Calculations on ordered Hg<sub>0.5</sub>Cd<sub>0.5</sub>S<sub>0.5</sub>Se<sub>0.5</sub> (space group P6<sub>3</sub>mc, #186) with PET-OMat-S (machine-learned potential) yield a mean atomic volume of 28.4 A^3/atom. With r2SCAN, we obtain for ordered Ga<sub>0.5</sub>Sc<sub>0.5</sub>YN<sub>2</sub> (space group Cm, #8) a density of 5.647 g/cc, an average nearest-neighbor distance of 2.175 Å, a lattice constant a of 10.84 Å, a length of lattice vector b of 3.265 Å, a lattice parameter c of 5.835 Å and a cell angle beta (conventional cell) of 97.03 °. Calculations on InGaAsBi (space group P3m1, #156) (on the lattice of InGaPBi) with PBEsol yield a lowest zone-centre optic mode frequency (negative when imaginary) of 23.33 cm⁻¹. With r2SCAN, we obtain for TiRuAl<sub>5</sub> (space group P4/mmm, #123) a density of 4.205 g/cc, an average nearest-neighbor distance of 2.575 Å, a lattice constant a of 4.113 Å, a lattice parameter c of 6.625 Å and an average distance from the Ru site to its 8 nearest neighbors of 2.474 Å. With GW (G0W0 from HSE06), we obtain for Cs2SrMgBr6 (space group Fm-3m) a calculated minimum direct band gap of 6.789 eV. With HISS, we obtain for SnSTe (space group R-3m) a calculated energy gap of 0.00 eV. Calculations on Rb<sub>2</sub>Cd<sub>2</sub>OSe<sub>2</sub> (space group C2/m, #12) with PBEsol yield a static dielectric constant ε<sub>0</sub> of 11.9. With HSEsol, we obtain for ordered MgSn<sub>2</sub>TeS<sub>0.5</sub>Se<sub>1.5</sub> (space group Cm, #8) (remark: doubtful: the k-points may have missed a band edge, or a crossing of bands) a calculated minimum direct band gap of 0.262 eV. With HSE06, we obtain for AlGaPN (space group I-4m2) a calculated energy gap of 0.00 eV. With r2SCAN, we obtain for Nb<sub>2</sub>MoRu (space group P4/mmm, #123) a bulk elastic modulus of 241 GPa. Calculations on W<sub>2</sub>GaC (space group R3m, #160) (on the lattice of V2GaC) with OFR2 yield a calculated energy gap of 0.00 eV. With PBEsol, we obtain for LaPt<sub>2</sub>Si (space group R-3m, #166) a lowest zone-centre optic mode frequency (negative when imaginary) of 85.17 cm⁻¹, a phonon-limited basal-plane resistivity at room temperature of 13.01 μΩ-cm, a phonon-limited electrical resistivity ρ<sub>c</sub> at room temperature of 35.38 μΩ-cm, a λ<sub>ep</sub> of 0.388 and an electronic mean free path at room temperature of 8.311 nm. Calculations on NaCaSeCl (space group R3m, #160) with LDA yield a CBM effective mass of 0.34 m₀. With PBEsol+DMFT, we obtain for NaRhGa (space group P4/nmm, #129) a largest screened d-shell local moment in the paramagnetic phase of 0.015 μ_B, a maximum short-time (τ = 0) d-shell moment of 1.129 μ_B and a quasiparticle mass enhancement of 1.051. Calculations on BaTlSCl (space group R3m, #160) with r2SCAN+rVV10 yield a lattice constant a of 4.478 Å, a lattice parameter c of 23.01 Å, a density of 5.101 g/cc, an average nearest-neighbor distance of 3.092 Å and a mean separation ⟨d⟩ between barium and its 6 closest neighbors of 3.097 Å. Calculations on Mg<sub>2</sub>V<sub>2</sub>O<sub>7</sub> (space group P-1, #2) (-2% biaxial strain in the (010) plane) with r2SCAN (remark: without LO-TO splitting) yield a highest Γ-point phonon frequency of 1053 cm⁻¹. With r2SCAN, we obtain for Ag<sub>2</sub>Te<sub>3</sub>Mo<sub>3</sub>O<sub>16</sub> (space group C2, #5) a heat of formation of -1.47 eV/atom. Calculations on CaYZn (space group I4mm, #107) with PBEsol yield a heat of formation of -0.16 eV/atom. Calculations on PbTe<sub>2</sub> (space group I4/mcm, #140) (+6.75% shear strain between [110] and [001]) with PBEsol yield a density of states within about 0.2 eV of the Fermi energy of 0.171 states/eV per atom, an energy relative to the unstrained structure of 10.70 meV/atom and a stress in shear of 1.571 GPa. Calculations on ZrGa<sub>2</sub> (space group P6/mmm, #191) with LDA yield a density of states within about 0.2 eV of the Fermi energy of 0.173 states/eV per atom and a Fermi-surface average of v<sub>F</sub> of 4.718 10⁵ m/s. With PBE0, we obtain for GaAl<sub>6</sub>BN<sub>8</sub> (space group F-43m, #216) a calculated energy gap of 5.21 eV. With PBEsol, we obtain for MgScCu3Ag (space group R3m) a mean atomic volume of 15.2 A^3/atom. Calculations on VGaF<sub>6</sub> (space group R-3, #148) with SevenNet-l3i5 (machine-learned potential) (remark: without LO-TO splitting) yield a highest Γ-point phonon frequency of 637 cm⁻¹. With HSE06+D3(BJ), we obtain for rhombohedral Bi<sub>2</sub>Te<sub>3</sub> (space group R-3m, #166) a lowest zone-centre optic mode frequency (negative when imaginary) of 44.06 cm⁻¹.